Simulation summary

formula; case; method; remark; initial-state chemical shift of the O 1s binding energy from its mean in the defect-free film [eV]; initial-state O 1s core-level shift (CLS) from the same atom's binding energy in the pristine structure [eV]
InGaZnO₄ in a low-density amorphous state at 5.24 g/cm³; "O atom (bonded to 1 In and 2 Ga; 2.72 Å from the defect) at an O vacancy holding one H (charge +1; as H on metal; the missing O was bonded to 2 Ga and 1 Zn; nearest metals Ga at 1.7 Å, Zn at 1.8 Å, Ga at 2.8 Å, Zn at 3.4 Å and Ga at 3.7 Å)"; r2SCAN meta-GGA; "not checked against measurements; a learned potential made the glass; the structure isn't a minimum in HSE06; includes a lasting rearrangement of the glass; without the cell's charged background, about 0.2 eV higher per unit of positive charge; with the core hole its sign may differ"; 0.44; 0.41